Calculated properties

Compound & Symmetry & Functional & Remark & Energy of mixing from Fr3ScF6 and Cs3ScF6 in the I4/m structure [meV/atom] \\
\hline
Fr2CsScF6 & I4/m & PET-MAD-S 1.6 (machine-learned potential) & doubtful: the cell and its end members may not have kept one structure & -46.63 \\